DFT results

We ran r2SCAN+rVV10 on Sr2GaBiP [P21/m] and found that its abs. cross section per particle volume (small sphere in water, 400–700 nm) is 12 μm²/μm³ and its abs. cross section per particle volume (small sphere in water, 700–1350 nm) is 4.6 μm²/μm³.

When La2Cu3InGa4 [P-4m2] is calculated with DFT-r2SCAN, the abs. cross section per particle volume (small sphere in water, 400–700 nm) is 17 μm²/μm³ and the abs. cross section per particle volume (small sphere in water, 700–1350 nm) is 6.7 μm²/μm³.

We ran DFT-r2SCAN on NiPt3 [Pmmm] and found that its abs. cross section per particle volume (small sphere in water, 400–700 nm) is 13 μm²/μm³ and its abs. cross section per particle volume (small sphere in water, 700–1350 nm) is 2.7 μm²/μm³.

We ran DFT-r2SCAN on HfPtZn11 [C2/m] and found that its abs. cross section per particle volume (small sphere in water, 400–700 nm) is 13 μm²/μm³ and its abs. cross section per particle volume (small sphere in water, 700–1350 nm) is 4.3 μm²/μm³.